crystal; system; method; remark; E(0/-1) − Ev, 1L-WSe₂ [eV]
a Se vacancy near the interface of amorphous HfO2 on monolayer WSe2; 1.6 Å into the monolayer WSe2 from interface 1; r2SCAN+rVV10; "one site in one model; the same calculation in HSE06 missed its lab check"; 0.98